## vanadium(III) nitride (VN) (space group P$\bar{6}$m2), F$_{i}$ defect, under 1 bar each of HF and H2, if no compound forms
PBEsol on rescaled r²SCAN geometries results
remark: not checked against measurements
log₁₀ solubility of F (F/host atomic ratio) at 100 °C: -75.5
log₁₀ solubility of F (F/host atomic ratio) at 400 °C: -44.4
log₁₀ solubility of F (F/host atomic ratio) at 800 °C: -29.9

## vanadium(IV) carbide (VC) (space group Fm$\bar{3}$m), F$_{i}$ defect, F takes a site of C and pushes that atom out, under 1 bar each of HF and H2, if no compound forms
PBEsol on rescaled r²SCAN geometries results
remark: not checked against measurements; run without spin, though r2SCAN would give the crystal moments
log₁₀ solubility of F (F/host atomic ratio) at 100 °C: -43.6
log₁₀ solubility of F (F/host atomic ratio) at 400 °C: -25.9
log₁₀ solubility of F (F/host atomic ratio) at 800 °C: -17.6